Crystal & Space group & Case & Method & Result \\
\hline
tetragonal Bi2CaO6 & P4_2/mnm & - & r2SCAN & volume 14.1 Å³/atom \\
orthorhombic MgNb2Se4 & Pnnm & no spin & r²SCAN+rVV10 & ρ 6.11 g cm⁻³; atomization energy per atom 4.90 eV atom⁻¹ \\